polar orthorhombic (Pca21) HfO2 with Mg on 3.12% of the cation sites and compensating vacancies on 1.56% of the O sites, (111) film at +3% biaxial strain, one quasi-random Hf31MgO63 cell, lowest unconstrained path found for polarization reversal in 32 formula units / HSE06 on r2SCAN+rVV10 geometries / calculated Eg (at the transition state) 5.77 eV
complexation reaction [RuF4(H2O)2] + F⁻ ⇌ [RuF5(H2O)]⁻ + H2O in aqueous solution / PBE0-D3(BJ)/SMD//B3LYP-D4 with no outer waters (remark: the same calculation in ωB97M-V/SMD missed its lab check; the method's mean absolute error on like measurements is 8.8 log units) / log₁₀ K_bind (25 °C) 16.4
amorphous In-Ga-Zn oxide (In:Ga:Zn = 1:1:4), 12 In atoms, defect-free, quenched sample 1 / r2SCAN with semicore states (remark: such values missed their lab check, which had only other elements; a learned potential made the glass) / mean absolute ¹¹⁵In quadrupolar coupling constant C_Q over all sites 217 MHz / mean absolute ¹¹⁵In quadrupolar coupling constant C_Q over the 9 sites coordinated by 5 O atoms 226 MHz
gas-phase reaction Al(CH3CH(CH3)O)(CH3)2 + Si(OCH3)(OSiH3)3 → Al(OSi(OSiH3)3)(CH3CH(CH3)O)(CH3) + C2H6, second reactant: a molecular model of a methoxy group; surface modeled: silica / PBE0-D3(BJ)//ωB97X-D3(BJ) (remark: not checked against measurements) / activation enthalpy ΔH‡ at 298 K for the singlet pathway from isolated reactants 145.7 kJ mol⁻¹
wurtzite ZnO [P63mc], point defect Pt(Zn) / r2SCAN (remark: the spin is unsure) / no. of unpaired electrons for defect charge +3 1 / no. of unpaired electrons for defect charge 0 2 / no. of unpaired electrons for defect charge -1 1 / Pt site-projected magnetic moment inside the PAW augmentation sphere, defect charge +3 0.27 Bohr magnetons / Pt site-projected magnetic moment inside the PAW augmentation sphere, defect charge 0 1.11 Bohr magnetons / Pt site-projected magnetic moment inside the PAW augmentation sphere, defect charge -1 0.55 Bohr magnetons
the reaction C2H5* → CH3* + CH2* on W(110) / optB88-vdW//rev-vdW-DF2 (remark: not checked against measurements) / energy change of the surface reaction, each species adsorbed on its own -0.55 eV
Ti(HN(CH3)2)Cp(NH) adsorbed on N/Ti-terminated TiN(100) / rev-vdW-DF2 / q_Bader(ads) 0.09 e / ΔΦ (after minus before adsorption) at one adsorbate per 1.34 nm² -0.53 eV / highest harmonic vibrational frequency of the adsorbate 3396 cm⁻¹
zircon-type HfSiO4, H(i)–N(O) center, charge 0, C1 symmetry, local vibrational mode: the 2nd highest of 3, a bend or wag of H across its bond to N / RPBE at r2SCAN's lattice (remark: may lie within the host's longitudinal optical band) / harmonic frequency ω 1140 cm⁻¹